Simulation summary

When AlH₂I* dissociation to AlH₂* + I* on the RhAl(110) surface exposing both Al and Rh is calculated with harmonic transition-state theory on RPBE//rev-vdW-DF2 (remark: a bond is so stretched that an adsorbate may be little more than its pieces; the barrier may be far too high, as the path may not begin at the reactant's lowest pose; the saddle is mainly another motion than the bond's breaking), the log₁₀ of the forward rate constant k_f (s⁻¹) at 200 °C is 4.6, the log₁₀ of the forward rate constant k_f (s⁻¹) at 300 °C is 5.9 and the log₁₀ of the forward rate constant k_f (s⁻¹) at 400 °C is 6.8.

We ran harmonic transition-state theory on r2SCAN+rVV10//rev-vdW-DF2 on CH₃NH₂* → CH₂NH₂* + H* on Ru(0001) (remark: the same calculation in rev-vdW-DF2 missed its lab check on barriers) and found that its log₁₀ of the forward rate constant k_f (s⁻¹) at 200 °C is 6.4, its log₁₀ of the forward rate constant k_f (s⁻¹) at 300 °C is 7.4, its log₁₀ of the forward rate constant k_f (s⁻¹) at 400 °C is 8.2, its log10 of the reverse rate constant in s⁻¹ at 300 °C, per site at unit coverages is 4.4 and its base-10 logarithm of the reactive sticking coefficient at 300 °C is 0.0.

When CH₃CH₂O* → CH₃CHO* + H* on W(110) is calculated with harmonic transition-state theory on r2SCAN+rVV10//rev-vdW-DF2 (remark: the same calculation in rev-vdW-DF2 missed its lab check on barriers), the log₁₀ of the forward rate constant k_f (s⁻¹) at 200 °C is 5.9, the log₁₀ of the forward rate constant k_f (s⁻¹) at 300 °C is 7.1, the log₁₀ of the forward rate constant k_f (s⁻¹) at 400 °C is 8.0 and the log10 of the reverse rate constant in s⁻¹ at 300 °C, per site at unit coverages is 1.9.

When the reaction Mo((CH3)3CN)2(N(CH3)2)2* → Mo(CH3C(CH2)(CH3)N)((CH3)3CN)(N(CH3)2)2* + H* on Mo(110) precovered with 3.4 N(CH3)2 per nm² (lateral cell area: 1.75 nm²) is calculated with harmonic transition-state theory on r2SCAN+rVV10//rev-vdW-DF2 (remark: the same calculation in rev-vdW-DF2 missed its lab check on clean surfaces' barriers; the layer rearranges into a higher form than its reference, and a lower one may exist; may be too fast, as any rise to the separated fragments isn't counted), the log₁₀ of the forward rate constant k_f (s⁻¹) at 200 °C is 3.1, the log₁₀ of the forward rate constant k_f (s⁻¹) at 300 °C is 3.4, the log₁₀ of the forward rate constant k_f (s⁻¹) at 400 °C is 3.6 and the log10 of the reactive uptake coefficient at 300 °C, excluding site blocking by the layer is -10.2.